Calculated properties

At the DFT (LDA) level, a sheet of Pt2S3Se (P21/m) (1 layer) shows a VBM depth below vacuum of 6.4 eV.
At the HISS level, the neutral V(Sn) defect in a sheet of SnTiZrS6 (periodic cell with 36 atoms) shows a VBM depth below vacuum of 7.4 eV.
At the DFT-HSE06 level, InCdAgSe3(010) (No. 8) (t_film = 10.7 Å) shows a VBM depth below vacuum of 6.1 eV.
According to DFT-r2SCAN, Ag2BaSiSe2Te2(110) (No. 42) (t_film = 3.6 Å) has a VBM depth below vacuum of 5.5 eV.